DFT results

- TlCdCrCl$_6$ (P312): DFT-PBEsol cell parameter a 6.482 Å, lattice constant c 6.816 Å, D$_{calc}$ 3.893 g/cm³, mean nearest-neighbor separation 2.456 Å
- Sb$_4$MnSe$_8$ (R$\bar{3}$m): PET-OMat-S (machine-learned potential) V/N 27 Å³/atom